First-principles data

At the CCSD(T)//ωB97X-D3(BJ) level, the gas-phase oxidative-addition pathway from RhCl(CO)₂ + Cl₂ to RhCl₃(CO)₂ (remark: the same calculation in ωB97M-V missed its lab check on transition metals' reaction enthalpies) shows a H(products) − H(reactants) at 298 K of -142.0 kJ/mol.